| Compound | Case | Theory | ⟨Fe–O⟩ [angstrom] | Closest intermolecular C···H contact [angstrom] | Closest intermolecular O···H contact [angstrom] | Nearest H–H distance between neighbouring molecules [angstrom] | Closest intermolecular Fe···C contact [angstrom] |
|---|---|---|---|---|---|---|---|
| solid Fe(C7H9O2)3 (C7H9O2 has SMILES CC(=O)C1=C([O-])CCC1) | molecular crystal, space group P21/c, Z = 4 in the primitive cell, hypothetical structure based on the Al analogue | rev-vdW-DF2 | 2.028 | 2.51 | 2.26 | 2.18 | 4.36 |